First-principles data

Formula  Symmetry  Case  Method  Net spin on all the Hf atoms [electrons]  Net spin on all the La atoms [electrons]  Net spin on all the O atoms [electrons]  Net spin on all the Ta atoms [electrons]
monoclinic hafnia  #14  Ta dopant on a Hf site next to a La dopant on a Hf site, charge +1, spin 1/2, about C1 symmetry  HSE06 hybrid DFT  -0.03  0.02  1.01  0.00